| Formula | Symmetry | Case | Method | Remark | Result | observed |
|---|---|---|---|---|---|---|
| CuInTe2 | I-42d | - | r2SCAN+rVV10 | - | elongation of the Wulff shape 1.12; flatness of the Wulff construction 1; percentage of total facet area from the dominant form in the equilibrium morphology 52 %; area-averaged γ of the equilibrium crystal shape (ECS) 0.50 J m-2; formation energy E_f of 5 nm NPs -0.212 eV atom⁻¹; sphericity (Wulff construction) 0.92 | - |
| RuAl2 | I4/mmm | - | r²SCAN | - | heat of formation -0.75 eV atom⁻¹ | - |
| Hg2Cd2ZnTe5 | I-4m2 | - | r2SCAN+rVV10 | - | modulus of elasticity in shear 15 GPa; elastic modulus (E) 40 GPa | - |
| Ca2NiTeO6 | P2_1/c | - | r²SCAN | - | net magnetization 0.00 Bohr magnetons per atom | - |
| Ag2HgGeTe3S | Cm | interstitial C | r2SCAN+rVV10, against HSE06's band edges | - | E_C − E_D 0.56 eV; trap depth of the deepest defect level, relative to the nearest band edge 0.20 eV | - |
| Sr2SiS4 | Pnma | - | r²SCAN | - | volume per atom 28.1 Å3/atom | - |
| MoAlB MAB phase (010) | Cmcm | sites: 1 | RPA, on RPBE's structures | - | ΔE_H* (RPA) -0.68 eV | - |
| Al7CrTa16O48 | Fmmm | - | r²SCAN | - | volume per atom 10.8 Å3/atom | - |
| Ba6Tb2Al4O15 | P2/c | - | HSE06 | 4f levels left out | calculated VBM–CBM gap 5.55 eV | - |
| ordered Mg0.5Cd0.5O | R-3m | point defect F_{i} | r²SCAN | - | relaxation volume Ω_rel of an interstitial fluorine atom 16.9 Å^3; change in total magnetization of the cell upon insertion of one F atom 1 μB | - |
| KCrUO6(NO3) | P2_1/c | - | r²SCAN | - | modulus of elasticity in shear 9 GPa; elastic modulus (E) 23 GPa | - |
| Zn3BeO4 | I-42m | - | r2SCAN+rVV10 | - | volume per atom 10.3 Å3/atom | - |
| beta-NaFeO2-type LiInSe2 | - | - | r2SCAN+rVV10 | - | K_0 35 GPa | - |
| Mn4Fe3Al | Immm | - | r²SCAN | - | average formation energy E_f for a vacancy set 1.81 eV | - |
| ordered Hg0.25Zn0.75Se | Pmn2_1 | point defect Ag_{Zn} | r2SCAN+rVV10, against HSE06's band edges | - | acceptor transition level relative to the valence band maximum 0.45 eV; trap depth of the deepest defect level, relative to the nearest band edge 0.45 eV | - |
| Ta3Tc | P4/mmm | - | r²SCAN | - | modulus of elasticity in shear 106 GPa; elastic modulus (E) 276 GPa | - |
| α-Nb2C (201) | Pnma | - | r2SCAN+rVV10 | - | workfunction 3.93 eV | - |
| Sc5NS4 | Immm | - | r2SCAN+rVV10 | - | crystallographic density D_x 3.75 g/cm3; ΔE vs. competing phases 95 meV atom⁻¹; energy of cohesion 5.91 eV atom⁻¹; DOS at the Fermi level 0.50 per eV per atom | - |
| Ba4BiAsO | I4mm | (110) surface | the study of adsorption in HSE06 (starting from r2SCAN+rVV10's structures) | - | energy of adsorption of CO from the Heyd–Scuseria–Ernzerhof (HSE06) functional -1.15 eV | - |
| Ba2(O2)F2 | C2/m | - | r2SCAN+rVV10 | - | DOS effective mass of electrons m_de 0.98 m0; hole density-of-states effective mass 12.77 m0; smallest vertical gap to the next band up among states near the conduction band edge 0.81 eV; electron effective mass in the lightest direction 0.72 m0; electron effective mass in the heaviest direction 1.79 m0; magnitude of the exchange splitting of the conduction band edge 0.00 eV | - |
| CsTlO2 | P6_3/mmc | - | vdW-DF-cx | - | net magnetization 0.00 Bohr magnetons per atom | - |
| φ-AgIn2 | I4/mcm | - | r2SCAN+rVV10 | - | heat of formation -0.05 eV atom⁻¹ | - |
| Sc2HfS4 | Cmmm | - | r²SCAN | - | heat of formation -2.05 eV atom⁻¹ | - |
| Tl2SeO4 | Pnma | - | HSE06 | - | calculated direct band gap 4.47 eV; calculated E_g^SOC 4.26 eV | - |
| Cu2Zn (0001) | P-3m1 | - | r2SCAN+rVV10 | - | surface energy 1.51 J m-2 | - |
| SrGeO3 | Pm-3m | - | an optimally tuned hybrid (PBE-based) | - | tuned short-range Hartree–Fock exchange fraction 26.8 %; spread Ω of the Wannier function used in the optimal tuning 1.08 Å² | - |
| KTaO3 | Pm-3m | - | DD-RSH-CAM with spin-orbit coupling | - | calculated VBM–CBM gap 4.43 eV | band gap 3.42 eV |
| Ta3B2 | P4/mbm | - | r²SCAN | - | modulus of elasticity in shear 200 GPa; elastic modulus (E) 482 GPa | - |
| MgRuO4 | P2/c | point defect Zn_{i} | r²SCAN | with one Mg atom pushed out of its site, may include the filling of a band | binding energy of a single interstitial Zn atom 2.19 eV; insertion voltage V_ins (one Zn atom added) 1.09 V | - |
| Ba3ScBi3 | Cmce | point defect Fe_{Sc} | r2SCAN+rVV10, against HSE06's band edges | - | E_C − E_D 1.20 eV; acceptor transition level relative to the valence band maximum 0.53 eV; trap depth of the deepest defect level, relative to the nearest band edge 0.53 eV; defect emission peak energy 0.48 eV; classical capture barrier 0.24 eV | - |
| Ac6IrO12 | R-3 | - | HSE06 | - | calculated direct band gap 2.22 eV; calculated E_g^SOC 1.94 eV | - |
| Sc2BiTe (010) | Pbcm | - | r2SCAN+rVV10 | - | workfunction 4.18 eV | - |